First-principles data

Ta-site Pd in amorphous Ru50Ta50, site average; PBEsol on r2SCAN geometries (remark: not checked against measurements; a learned potential made the glass; only 2 sites gave a value); E_sub (vs. bulk Pd and bulk Ta): 0.18 eV
substitutional Mg atom in the top layer of Ir(111); rev-vdW-DF2 (remark: this method missed its lab check on pure metals); substitutional energy of Mg at the Ir site (μ_Mg and μ_Ir from the pure solids): -1.50 eV; energy change on moving the impurity to this site from an equivalent site 4.4 Å below the surface: -1.01 eV
Rh substituting for one Ti atom at a depth of 1.0 Å in Si-terminated C54 TiSi2(111), crystal axes a, b, c in order of increasing length; BEEF-vdW on rescaled rev-vdW-DF2 geometries (remark: the same calculation in rev-vdW-DF2 missed its lab check on pure metals; the clean surface is partly reconstructed); substitutional energy of Rh at the Ti site (μ_Rh and μ_Ti from the pure solids): -0.23 eV; energy change on moving the impurity to this site from an equivalent site 4.7 Å below the surface: -0.97 eV
Al in place of one Si atom 2.1 Å below the Sc-terminated ScSi(010) surface, axes c < a < b; r2SCAN+rVV10 on rescaled rev-vdW-DF2 geometries (remark: the same calculation in rev-vdW-DF2 missed its lab check on pure metals; run without spin, though it may be magnetic); substitutional energy of Al at the Si site (μ_Al and μ_Si from the pure solids): 0.80 eV
substitutional Pt impurity at a lattice site 4.3 Å beneath the (111) surface of Rh; BEEF-vdW on rescaled rev-vdW-DF2 geometries (remark: the same calculation in rev-vdW-DF2 missed its lab check on pure metals); substitutional energy of Pt at the Rh site (μ_Pt and μ_Rh from the pure solids): -0.05 eV
substitutional Al impurity at a lattice site 4.4 Å beneath the (110) surface of W; BEEF-vdW on rescaled rev-vdW-DF2 geometries (remark: the same calculation in rev-vdW-DF2 missed its lab check on pure metals); substitutional energy of Al at the W site (μ_Al and μ_W from the pure solids): 0.08 eV
B in place of one Si atom 0.6 Å below the Co/Si-terminated CoSi(100) surface; rev-vdW-DF2 (remark: this method missed its lab check on pure metals; the clean slab may be magnetic); substitution energy E_sub with BH3 gas minus 3/2 H2 as the B reservoir and solid Si as the Si reservoir: 0.58 eV
Cu_Mo in MoSi2(10-11) (hexagonal, Si termination, site depth 2.4 Å); BEEF-vdW on rescaled rev-vdW-DF2 geometries (remark: the same calculation in rev-vdW-DF2 missed its lab check on pure metals); substitutional energy of Cu at the Mo site (μ_Cu and μ_Mo from the pure solids): 2.20 eV; energy change on moving the impurity to this site from an equivalent site 4.6 Å below the surface: -0.64 eV
substitutional In impurity at a lattice site 3.0 Å beneath the (10-10) surface of Ru; RPBE on rescaled rev-vdW-DF2 geometries (remark: the same calculation in rev-vdW-DF2 missed its lab check on pure metals); substitution energy E_sub with InH3 gas minus 3/2 H2 as the In reservoir and solid Ru as the Ru reservoir: -0.43 eV; energy change on moving the impurity to this site from an equivalent site 4.6 Å below the surface: 0.13 eV
Ti-site Ag in amorphous TiSi, site average; DFT-r2SCAN (remark: not checked against measurements; a learned potential made the glass); E_sub (vs. bulk Ag and bulk Ti): 1.96 eV
Si-terminated Mo3Si(110) slab with W substituted at one Si site 3.2 Å below the surface; rev-vdW-DF2 (remark: this method missed its lab check on pure metals); substitutional energy of W at the Si site (μ_W and μ_Si from the pure solids): 2.06 eV
S in place of one Al atom 2.2 Å below the Al/Ir-terminated IrAl(110) surface; rev-vdW-DF2 (remark: this method missed its lab check on pure metals); S-for-Al substitutional energy with μ(S) = E(H2S, gas) − E(H2, gas) and μ(Al) = E(solid Al) per atom: 3.29 eV; energy change on moving the impurity to this site from an equivalent site 4.4 Å below the surface: -0.78 eV
Ta in place of one Si atom 3.5 Å below the Ni-terminated δ-Ni2Si(100) surface, axes b < a < c; RPBE on rescaled rev-vdW-DF2 geometries (remark: the same calculation in rev-vdW-DF2 missed its lab check on pure metals; the clean slab may be magnetic; metastable, as a structure with a displaced host atom lies lower); substitutional energy of Ta at the Si site (μ_Ta and μ_Si from the pure solids): 1.59 eV
C in place of one Al atom 2.1 Å below the Al/Co-terminated CoAl(110) surface, C relaxes off the site; RPBE on rescaled rev-vdW-DF2 geometries (remark: the same calculation in rev-vdW-DF2 missed its lab check on pure metals); reaction energy for C substitution on the Al site, consuming CH4(g) and producing 2 H2(g) and Al(s): 4.36 eV; energy change on moving the impurity to this site from an equivalent site 4.1 Å below the surface: -0.80 eV
Cu-site Ir in amorphous Cu50Ta50, site average; RPBE on r2SCAN geometries (remark: not checked against measurements; a learned potential made the glass; only 2 sites gave a value); E_sub (vs. bulk Ir and bulk Cu): -1.29 eV
Al-terminated Al3Ti(110) with one Ti atom 4.0 Å below the surface replaced by Si, Si displaced from the lattice site after relaxation; r2SCAN+rVV10 on rescaled rev-vdW-DF2 geometries (remark: the same calculation in rev-vdW-DF2 missed its lab check on pure metals); substitutional energy of Si at the Ti site (μ_Si and μ_Ti from the pure solids): 2.36 eV
one antimony atom incorporated on the silicon sublattice in the outermost plane of the silicon-terminated (011) face of PtSi, shortest axis b, longest axis c; rev-vdW-DF2 (remark: this method missed its lab check on pure metals); substitution energy E_sub with SbH3 gas minus 3/2 H2 as the Sb reservoir and solid Si as the Si reservoir: -2.05 eV; energy change on moving the impurity to this site from an equivalent site 5.1 Å below the surface: -2.13 eV
Ga in place of one Mo atom 2.1 Å below the Mo(110) surface; r2SCAN+rVV10 on rescaled rev-vdW-DF2 geometries (remark: the same calculation in rev-vdW-DF2 missed its lab check on pure metals); substitution energy E_sub with GaH3 gas minus 3/2 H2 as the Ga reservoir and solid Mo as the Mo reservoir: -1.56 eV; energy change on moving the impurity to this site from an equivalent site 4.4 Å below the surface: 0.16 eV
one zinc atom replacing aluminum in the outermost plane of the aluminum-terminated (110) face of gamma-TiAl, planes indexed using the cell with four atoms; r2SCAN+rVV10 on rescaled rev-vdW-DF2 geometries (remark: the same calculation in rev-vdW-DF2 missed its lab check on pure metals; the slab may have a lower magnetic state); substitutional energy of Zn at the Al site (μ_Zn and μ_Al from the pure solids): 0.31 eV; energy change on moving the impurity to this site from an equivalent site 5.5 Å below the surface: -0.14 eV
Ni-substituted tetragonal WSi2(112) (Si-terminated, one Si → Ni, site depth 4.4 Å); rev-vdW-DF2 (remark: this method missed its lab check on pure metals); ΔE_subst with ferromagnetic Ni(s) as source and Si(s) as sink: 1.41 eV
one germanium atom incorporated on the silicon sublattice in the outermost plane of the silicon-terminated (021) face of ZrSi2, axes c < a < b; r2SCAN+rVV10 on rescaled rev-vdW-DF2 geometries (remark: the same calculation in rev-vdW-DF2 missed its lab check on pure metals); substitutional energy of Ge at the Si site (μ_Ge and μ_Si from the pure solids): -0.28 eV; energy change on moving the impurity to this site from an equivalent site 5.6 Å below the surface: -0.40 eV
Si-terminated TaSi2(10-12) slab with Mo substituted at one Si site 1.9 Å below the surface; r2SCAN+rVV10 on rescaled rev-vdW-DF2 geometries (remark: the same calculation in rev-vdW-DF2 missed its lab check on pure metals); substitutional energy of Mo at the Si site (μ_Mo and μ_Si from the pure solids): 1.93 eV; energy change on moving the impurity to this site from an equivalent site 4.2 Å below the surface: -0.30 eV
substitutional Ni impurity at a lattice site 3.9 Å beneath the (100) surface of Pd; BEEF-vdW on rescaled rev-vdW-DF2 geometries (remark: the same calculation in rev-vdW-DF2 missed its lab check on pure metals; magnetic, but relaxed without spin); ΔE_subst with ferromagnetic Ni(s) as source and Pd(s) as sink: 0.17 eV
Co/Si-terminated CoSi2(110) with one Co atom 3.8 Å below the surface replaced by O, O displaced from the lattice site after relaxation; rev-vdW-DF2 (remark: this method missed its lab check on pure metals); ΔE_subst with H2O(g) → O + H2(g) as the O source and ferromagnetic Co(s) as the Co sink: 1.79 eV